First-principles data

* a-InGaZnO (In:Ga:Zn = 5:1:3), In atom (neighbours O at 2.07, 2.08, 2.20 and 2.23 Å; nearest metal Zn at 3.19 Å; 2.08 Å from the defect) with the most spin in its sphere at an O vacancy holding one H (charge 0; as H on metal; the missing O was bonded to 2 In and 2 Zn; nearest metals Zn at 2.0 Å, In at 2.1 Å, In at 2.1 Å, Zn at 3.2 Å and Zn at 3.5 Å): LAK on r2SCAN geometries (remark: a learned potential made the glass; it may ionize in a larger cell; this form is never the stable one in HSE06) s-like net spin within the atom's PAW radius 0.116 electrons, on-site p spin magnetisation within the PAW radius 0.083 electrons, atomic d spin population ρd within the PAW radius -0.001 electrons
* a-InGaZnO (In:Ga:Zn = 2:3:1), Ga atom (bonded to 4 O; 2.31 Å from the defect) at an O vacancy with one H 5.5 Å away (charge +1; as H on metal; the missing O was bonded to 1 In and 2 Ga; the metals nearest to the vacant site are Ga at 1.8 Å, Ga at 2.1 Å, In at 2.3 Å, Ga at 2.8 Å and Ga at 3.3 Å): HSE06 on r2SCAN geometries (remark: such values missed their lab check; a learned potential made the glass) NQCC C_Q for Ga-71 14.0 MHz
* amorphous ternary oxide containing indium and gallium in a mole ratio of 1 to 1, O atom (bonded to 3 In and 1 Ga; 3.77 Å from the defect) at an O vacancy holding one H (charge +1; as H on metal; the missing O was bonded to 2 In and 2 Ga; nearest metals Ga at 1.6 Å, In at 2.2 Å, In at 2.3 Å, Ga at 2.6 Å and Ga at 3.6 Å): r2SCAN meta-GGA (remark: not checked against measurements; a learned potential made the glass; without the cell's charged background, about 0.2 eV higher per unit of positive charge; with the core hole its sign may differ) O 1s binding energy shift in the initial-state approximation, relative to the O mean in the pristine film 0.03 eV, defect-induced initial-state shift in the O 1s binding energy of the same atom -0.01 eV
* hydroxylated α-Al₂O₃(0001) (15.3 bridging OH/nm²), band of the skeletal bend at CH bonded to two C (the 3rd highest in wavenumber of 4 such; one mode per cell) at the reacting site after the step O-H* + SiPh(OMe)3 → O-SiPh(OMe)2* + MeOH, 1.4 nm² cell: DFT (PBEsol) (remark: not checked against measurements; the product may have lower forms; rough, from few k-points) in-plane IR intensity per cell (x + y) 4.8 km/mol
* (110)-oriented RuO₂ with a clean surface, etch step CHF3(g) → CHF2 (on 1 O and 1 Ru) + F (on 1 Ru) (CHF3 breaking its C-F bond), 1.18 nm² cell: r2SCAN+rVV10 (remark: r2SCAN+rVV10's magnetism here may be an artefact) Bader atomic charge of the reacting ruthenium atom in the transition-state structure 1.91 e, Bader atomic charge of the reacting carbon atom in the transition-state structure 1.62 e, Bader atomic charge of the reacting fluorine atom in the transition-state structure -0.65 e
* Ru2Al3 (space group I4/mmm), free-standing 1.86 nm thick (101) film, 31 atomic layers, both faces Al-terminated and cut 0.58 Å above the next Al layer, 300 K, current along [1-1-1]: r2SCAN meta-GGA (remark: not checked against measurements) conductance per unit width in the ballistic limit 6.38 G₀/nm, ballistic conductance per unit cross-sectional area 0.265 ×10¹⁵ S/m², per-area ballistic conductance ratio (G/A)/(G/A)_bulk 0.811, ratio of electrical conductivity to that of the bulk for a common constant relaxation time 0.547
* amorphous In-Ga-Zn oxide (In:Ga:Zn = 2:1:1), O atom (bonded to 1 In, 1 Ga and 2 Zn; 3.03 Å from the defect) at an O vacancy holding one H (charge -1; as H on metal; the missing O was bonded to 3 In and 1 Zn; nearest metals In at 1.8 Å, In at 2.1 Å, Zn at 2.2 Å, In at 2.3 Å and Ga at 3.2 Å): r2SCAN meta-GGA (remark: such values missed their lab check; a learned potential made the glass; it may ionize in a larger cell; metals trap two of the electrons, and in HSE06 such forms are almost never as stable as charge +1) nuclear quadrupole coupling constant C_Q of ¹⁷O 4.45 MHz, electric-field-gradient (EFG) asymmetry η 0.47
* an O vacancy with added H near the interface of SiO2 on the polar faces of 4H-SiC, 2.6 Å into the amorphous SiO2 from interface 1, the Si face, (0001), of 4H-SiC against SiO2: r2SCAN meta-GGA (remark: one site in one model; shallow levels aren't counted; the passivant doesn't stay bonded at the defect) lowest-formation-energy charge state with the Fermi level at the valence band edge of 4H-SiC 1 e, stable charge state for EF at the 4H-SiC conduction band minimum -1 e
* InGaZnO₄ in a low-density amorphous state at 5.53 g/cm³, O atom (neighbours Ga at 1.84 Å (which has 4 O), Zn at 2.04 Å (5 O), In at 2.15 Å (5 O), In at 2.50 Å (5 O); 2.38 Å from the defect) at an O vacancy with one H 4.3 Å away (charge +1; as H on metal; the missing O was bonded to 3 Ga and 1 Zn; the metals nearest to the vacant site are Ga at 2.1 Å, Zn at 2.2 Å, Ga at 2.4 Å, Ga at 2.5 Å and Ga at 3.1 Å): r2SCAN ΔSCF (remark: not checked against measurements; a learned potential made the glass; the structure isn't a minimum in HSE06; without the cell's charged background, about 0.2 eV higher per unit of positive charge) O 1s XPS binding energy shift vs. the mean over O atoms in the defect-free film 0.36 eV
* Al2O3 on Ge(001), O atom (bonded to 1 Al at 1.86 Å and 2 Ge at 1.91 to 1.93 Å; 4.2 Å from the defect's centre; 0.6 Å into the amorphous Al2O3 from the interface) at a Ge dangling bond (backed by three Ge) with N in place of the Ge (charge -2; 1.2 Å into the Ge from the interface) in a stack: HSE06 ΔSCF (remark: atoms' shifts narrowly missed their lab check; one small model of the interface) defect-induced shift in the O 1s binding energy of the same atom -0.49 eV
* product complex of the gas-phase protolysis Hf(N(CH3)2)3Cp + HI → Hf(N(CH3)2)2CpI + HN(CH3)2, singlet: ωB97X-D3(BJ) d(Hf–N) for the bond broken by the reaction 2.52 Å, MBO(Hf–N) for the bond broken during the reaction 0.32, d(H–I) for the bond broken by the reaction 2.78 Å, MBO(H–I) for the bond broken during the reaction 0.03, hafnium–iodine distance for the bond that the reaction forms 2.86 Å, Hf-I Mayer bond order (bond formed by the reaction) 0.81
* EtOH adsorbed on AlN(0001), with OH on three in four of the top Al atoms and H2O on the rest, coverage 1.00 per nm², intact: ωB97M-V//r2SCAN+rVV10 (remark: not checked against measurements; the slab has an unscreened polarization field; the surface is metastable, as it has a lower form) ΔE_ads (negative means binding) -0.72 eV
* one yttrium atom on free-standing monolayer 1H-MoSe₂ with a vacancy of one molybdenum and all its six selenium neighbours: HSE06+rVV10 on r2SCAN+rVV10 geometries (remark: not checked against measurements; the empty opening is metastable; leaving the opening costs more; this method shows no barrier at that structure) Eb for penetration through the sheet, from the landing site -0.05 eV
* a-InGaZnO (In:Ga:Zn = 2:1:3), O atom (bonded to 2 In and 2 Zn; to 1 In and 2 Zn without the defect; 2.81 Å from the defect) at interstitial H (charge -1; as H on metal; nearest metals Zn at 1.5 Å, Zn at 1.8 Å, Zn at 1.9 Å, Zn at 2.9 Å and Zn at 3.4 Å): HSE06 on r2SCAN geometries (remark: such values missed their lab check; a learned potential made the glass; usually not the lowest form at this charge; includes a lasting rearrangement of the glass) nuclear quadrupole coupling constant C_Q of ¹⁷O 1.53 MHz
* Sc+Mo co-substituted Hf₀.₅Zr₀.₅O₂ with the tetragonal P42/nmc structure (cation-site fractions: 12.5% Sc, 6.25% Mo), stress-free, one quasi-random Hf13Zr13Sc4Mo2O64 cell: r2SCAN+rVV10 mean Bader charge on Sc atoms 2.14 e, mean Bader charge on Hf atoms 2.74 e, mean Bader charge on Zr atoms 2.70 e, mean Bader charge on Mo atoms 2.84 e, mean Bader charge on O atoms -1.33 e
* gaseous GaMe2(iPr-amd), name: (N,N'-diisopropylacetamidinato)dimethylgallium: binary-encounter-Bethe (BEB) theory on G0W0 levels//ωB97X-D3(BJ) (remark: not checked against measurements) electron collisional ionisation rate coefficient in a Maxwellian plasma with kT_e = 2 eV 1e-15 m³/s, electron collisional ionisation rate coefficient in a Maxwellian plasma with kT_e = 3 eV 7.8e-15 m³/s, electron collisional ionisation rate coefficient in a Maxwellian plasma with kT_e = 5 eV 4.9e-14 m³/s, electron collisional ionisation rate coefficient in a Maxwellian plasma with kT_e = 10 eV 2.6e-13 m³/s